DFT results

CoPdNiSi6 (P3m1); r2SCAN; volume: 13.7 Å³/atom
monoclinic ScNaV₂O₇ (C2, #5); r2SCAN; volume: 13.6 Å³/atom